First-principles data

At the PET-OMat-S+D3(BJ) (machine-learned potential) level, a neutral As monovacancy (VAs) (site 1 of 6) in Al7As6Sb (R3m) (42-atom supercell, elemental reference states) shows a defect formation enthalpy ΔH_f of 3.73 eV.

At the SevenNet-l3i5 (machine-learned potential) level, a neutral O vacancy (next to 1 Ir) in IrIn2O6 (Pnnm) (36-atom cell, from the pure elements) shows a defect formation enthalpy ΔH_f of 1.34 eV.

At the SCAN+rVV10 level, a neutral O monovacancy (VO) in PbSrTeO6 (P312) (27-atom supercell, elemental reference states) (remark: doubtful: it includes the strain energy of another functional's geometry) shows a defect formation enthalpy ΔH_f of 2.62 eV.

According to HSE06, the neutral H interstitial (H(i)) in La5Sb3Br (P6_3/mcm) (36-atom supercell, elemental reference states) (remark: doubtful: it includes the strain energy of another functional's geometry) has a defect formation enthalpy ΔH_f of -0.16 eV.

According to SG4, a neutral Ge-on-As antisite in BeCdGe2As4 (I-4) (32-atom cell, from the pure elements) (remark: doubtful: it includes the strain energy of another functional's geometry) has a defect formation enthalpy ΔH_f of 0.74 eV.

At the MS-PBEl level, a neutral Mo monovacancy (VMo) (site 1 of 2) in Mo4W3 (I4/mmm) (Mo-rich limit, 35-atom supercell) (remark: doubtful: it includes the strain energy of another functional's geometry) shows a defect formation enthalpy ΔH_f of 3.53 eV.

At the r2SCAN+rVV10 level, a neutral vanadium antisite on the Ag site in V2FeAg2KO8 (P-3) (42-atom supercell, elemental reference states) (remark: not the ground state; doubtful: it includes the strain energy of another functional's geometry) shows a defect formation enthalpy ΔH_f of -2.58 eV.

According to rVV10, a neutral S vacancy (site 2 of 5) in Ga8Se3S5 (P1) (32-atom cell, from the pure elements) has a defect formation enthalpy ΔH_f of 3.04 eV.